ordered Ga2Si1.5Ge0.5O7 (R-3m) by PBEsol → energy of formation -2.17 eV per atom
CdOsF6 (R-3) by SevenNet-0 (machine-learned potential) → energy of formation -1.84 eV per atom